First-principles data

- electron-induced loss of a singly charged fluorine cation from gas-phase CF₃CHF leaving neutral C₂HF₃ and 2 free electrons, parent molecule: 1,2,2,2-tetrafluoroethyl radical: r²SCAN-D4//ωB97X-D3(BJ) (remark: not checked against measurements) thermochemical threshold at 0 K 20.63 eV
- gas-phase ion-pair dissociation e⁻ + GaH(OH₂) → Ga(OH₂)⁺ + H⁻ + e⁻: PBE0-D3(BJ)//ωB97X-D3(BJ) (remark: not checked against measurements) thermochemical threshold at 0 K 7.33 eV
- dissociation of an isolated CF₃SO₃H molecule into CF₂SO₂OH and F⁻ upon capture of a free electron, parent molecule: trifluoromethanesulfonic acid: r²SCAN-D4//ωB97X-D3(BJ) (remark: not checked against measurements) thermochemical threshold at 0 K 1.80 eV
- dissociation of an isolated GeCl₄(NH₃) molecule into GeCl₃(NH₃) and Cl⁻ upon capture of a free electron: ωB97M-V//ωB97X-D3(BJ) (remark: not checked against measurements) thermochemical threshold at 0 K -0.21 eV
- dissociative ionization of gas-phase CuCl(OH₂) by electron impact to give Cu(OH₂)⁺ + Cl + 2e⁻: ωB97M-V//ωB97X-D3(BJ) (remark: not checked against measurements) thermochemical threshold at 0 K 10.88 eV
- gas-phase dissociative ionization e⁻ + GeH3(OtBu) → GeH2(OtBu)⁺ + H + 2 e⁻: r²SCAN-D4//ωB97X-D3(BJ) (remark: not checked against measurements) thermochemical threshold at 0 K 10.40 eV
- gas-phase dissociative electron attachment e⁻ + SnCl(OMe) → Sn(OMe) + Cl⁻: B2GP-PLYP-D3(BJ)//ωB97X-D3(BJ) (remark: not checked against measurements) thermochemical threshold at 0 K 0.66 eV
- gas-phase dissociative electron attachment e⁻ + NEt3 → NEt2⁻ + C2H5, parent molecule: triethylamine: B2GP-PLYP-D3(BJ)//ωB97X-D3(BJ) (remark: not checked against measurements) thermochemical threshold at 0 K 2.38 eV